DFT results

hybrid DFT (HSE06) predicts that a Mo_{i} center in wurtzite GaN (#186) (charge +1, spin 1/2, about C3v symmetry, nucleus: Ga with 4 N at 1.82 to 2.20 Å and 1 Mo at 2.30 Å, 2.3 Å from the atom with the most spin, mean of 3 alike) (remark: the isotropic part lacks core polarization) has a principal ⁶⁹Ga hyperfine value (smallest in size) of -61.0 MHz, a principal ⁶⁹Ga hyperfine value (middle in size) of -66.2 MHz and a principal ⁶⁹Ga hyperfine value (largest in size) of -67.7 MHz.